{"formula": "Th6Pd5Au3", "sg": "R3", "xc": "r2SCAN", "electron velocity at the Fermi level [10⁵ m/s]": 2.10}